Calculated properties

Q: What does PBE+D3(BJ) give for a neutral H interstitial (H_i) in ZrSeTe in P3m1 (pure-element reservoirs, 27-atom supercell)?
A: The formation energy is 0.4 eV.

Q: What does HSE06 hybrid DFT give for a (100)-oriented Cd2ZnS2Se surface in Imm2 (t_film = 6.1 Å)?
A: The ionization potential (IP) is 6.4 eV.